Crystal & Symmetry & Case & Functional & Remark & Result \\
\hline
the gas-phase dissociation Si(O)H → SiH + O & - & - & CCSD(T)//ωB97X-D3(BJ) & not checked against measurements & energy required to break the bond at T = 0 K 5.96 eV \\
amorphous multicomponent oxide with In, Ga and Zn cations in a mole ratio of 1:3:6 & - & O atom (bonded to 1 In, 1 Ga and 2 Zn at 1.86 to 2.19 Å), defect-free, quenched sample 4 & r2SCAN with semicore states & such values missed their lab check; a learned potential made the glass & ¹⁷O NMR quadrupolar coupling parameter C_Q 3.56 MHz \\
amorphous InGaZnO$_{4}$ with 6.9 OH groups/nm² & - & C atom (in CH3; bonded to 3 H, and to Ga of the surface) of reacted AlMe3 (split into C2H6Al (on O) and CH3 (on Ga)), coverage 0.86 per nm² & r2SCAN on r2SCAN+rVV10 geometries & one small patch, and a learned potential made the glass; the surface is metastable, as it has a lower form; other products may be lower & net Bader charge of the carbon atom in the ground state -0.38 e; Bader charge of C with the core hole (hole charge included) -1.23 e; gain in QTAIM electron population of the adsorbate due to the core hole (exaggerates the charge transfer) 0.39 \\
AlN (aluminium nitride) & - & As in an interstitial position (As$_\text{i}$), charge -1, no free-carrier scattering, averaged over directions & r2SCAN + T-matrix and Boltzmann transport & this method missed its lab check on dopants that give free carriers; the defect's scattering is probably a little low; rough, as an atom is too loosely held to be harmonic & defect density threshold for 10% suppression of κ$_{ph}$ at T = 300 K 9.2e+17 cm⁻³; defect density threshold for 50% suppression of κ$_{ph}$ at T = 300 K 1.7e+19 cm⁻³ \\
Dy-doped, O-deficient anatase TiO$_{2}$ (2 Dy_Ti + 1 V_O in 16 f.u.) & - & lowest arrangement found, stress-free, space group Pm, the ideal anatase cell's axes a ≤ b & LDA & not checked against measurements; the anatase cell is probably only metastable; functionals disagree on whether it's polar; the cell is polar, so this may be a frozen ferroelectric's response; includes local shifts around the defects & ionic polarisation using formal charges 2.1 μC/cm2 \\
YSi (yttrium monosilicide) & Cmcm & stoichiometric crystal & PBEsol + transition-state theory with r2SCAN vibrations & the same calculation in r2SCAN missed its lab check on diffusion in compounds; a lower path may exist & Arrhenius activation energy of the b-axis net-transport diffusion coefficient (not the tracer one) of Y at 300 °C 4.93 eV; base-10 logarithm of the net-transport diffusion coefficient of yttrium along [010], as distinct from its tracer value, in cm²/s at 100 °C -66.3; base-10 logarithm of the net-transport diffusion coefficient of yttrium along [010], as distinct from its tracer value, in cm²/s at 300 °C -43.0; base-10 logarithm of the net-transport diffusion coefficient of yttrium along [010], as distinct from its tracer value, in cm²/s at 400 °C -36.6 \\
O-deficient site (V_O) with added H close to the a-HfO$_{2}$/a-SiO$_{2}$ interface & - & 0.3 Å into the amorphous HfO2 from interface 1 & r²SCAN & one site in one model; the passivant doesn't stay bonded at the defect; includes a wider rearrangement of the stack; the same calculation in HSE06 missed its lab check & (+3/+1) charge transition level above the VBM of amorphous HfO$_{2}$ 1.66 eV \\
N-doped puckered GeS monolayer, N on the S sublattice, free-standing & - & - & r2SCAN+rVV10 & such values missed their lab check & (+1/0) donor level above the valence band -0.17 eV; (+1/0) donor level below the conduction band 2.16 eV; (+1/0) charge transition level relative to the vacuum level -5.51 eV; (0/-1) acceptor level above the valence band 0.71 eV; (0/-1) acceptor level below the conduction band 1.27 eV; (0/-1) charge transition level relative to the vacuum level -4.63 eV \\